formula, space group, system, functional, remark, result, expt.
Ag2Li3F5, I4/mmm, -, r2SCAN meta-GGA, doubtful, average DOS within approximately ±0.2 eV of the Fermi level 0.162 states/eV per atom, -
LaPd2Ga3, P6/mmm, (10-10)-plane biaxial strain: +1.2%, DFT (PBEsol), -, average DOS within approximately ±0.2 eV of the Fermi level 0.402 states/eV per atom; E(ε) − E(0) 3.501 meV per atom; average of the two in-plane principal stresses (tension taken as positive) 2.513 GPa, -
ScHf2Nb, Pmm2, -, MS2, -, average DOS within approximately ±0.2 eV of the Fermi level 0.857 states/eV per atom; Fermi velocity averaged over the Fermi surface 3.116 10⁵ m/s, -
SrCaTiFeO6, F-43m, with the lattice vectors of SrCaZrFeO6, DFT (PBE), doubtful, average DOS within approximately ±0.2 eV of the Fermi level 0.377 states/eV per atom; electron spin polarization in an energy window around EF -8.62 %; maximum site-projected spin moment 2.650 Bohr magnetons, -
NiAs-type CrTe, -, "-3% equibiaxial strain in (0001), other strain components zero", BLYP, -, average DOS within approximately ±0.2 eV of the Fermi level 0.538 states/eV per atom; Fermi velocity averaged over the Fermi surface 3.471 10⁵ m/s; electron spin polarization in an energy window around EF 48.96 %; maximum site-projected spin moment 3.748 Bohr magnetons, "unstrained CrTe (NiAs type, P63/mmc): ordered moment = 2.45 μB (for Cr)"
LiCu2, P6/mmm, -, DFT (PBEsol), -, average DOS within approximately ±0.2 eV of the Fermi level 0.279 states/eV per atom; Fermi velocity averaged over the Fermi surface 9.917 10⁵ m/s; ħω_p (directional average) 7.775 eV; basal-plane Drude plasma energy ħω_p 7.367 eV; unscreened plasma frequency along c 8.534 eV; direction-averaged resistivity scaling figure of merit (ρ0λ) 8.220 10⁻¹⁶ Ω m², -
WSeTe, -, ultrathin sheet, r2SCAN meta-GGA, -, average DOS within approximately ±0.2 eV of the Fermi level 0.237 states/eV per atom, -
Sb2S2Te, I4/mmm, at 4.5 GPa, r2SCAN meta-GGA, doubtful, average DOS within approximately ±0.2 eV of the Fermi level 0.097 states/eV per atom, -
Li2PbSn, P4/mmm, +3% axial strain in the [110] direction, r2SCAN meta-GGA, "doubtful: the k-mesh, or the interpolation on it, may be too coarse", average DOS within approximately ±0.2 eV of the Fermi level 0.366 states/eV per atom; Fermi velocity averaged over the Fermi surface 10.57 10⁵ m/s, -
TaNbC2, P4/mmm, -, DFT (PBEsol), -, average DOS within approximately ±0.2 eV of the Fermi level 0.328 states/eV per atom; Fermi velocity averaged over the Fermi surface 8.665 10⁵ m/s, -
cubic Laves phase NbCr2, -, (111)-plane biaxial strain: -2%, r2SCAN meta-GGA, -, average DOS within approximately ±0.2 eV of the Fermi level 0.895 states/eV per atom, -
WGeO4, Cmmm, -, DFT (PBE), -, average DOS within approximately ±0.2 eV of the Fermi level 0.280 states/eV per atom, -
TaMnB2, Amm2, on the lattice of VMnB2, DFT (PBE), -, average DOS within approximately ±0.2 eV of the Fermi level 0.491 states/eV per atom; Fermi velocity averaged over the Fermi surface 3.768 10⁵ m/s; electron spin polarization in an energy window around EF 24.63 %; maximum site-projected spin moment 1.333 Bohr magnetons, -
SnSiGe2, P63mc, (0001)-plane biaxial strain: -0.8%, DFT (PBEsol), -, average DOS within approximately ±0.2 eV of the Fermi level 0.051 states/eV per atom; E(ε) − E(0) 1.619 meV per atom; average of the two in-plane principal stresses (tension taken as positive) -1.224 GPa, -
CrRe, Pm-3m, under 16 GPa pressure, r2SCAN meta-GGA, -, average DOS within approximately ±0.2 eV of the Fermi level 0.959 states/eV per atom; Fermi velocity averaged over the Fermi surface 5.361 10⁵ m/s, -
Cs2CuAlI6, Fm-3m, -, DFT-LDA, doubtful, average DOS within approximately ±0.2 eV of the Fermi level 0.151 states/eV per atom, -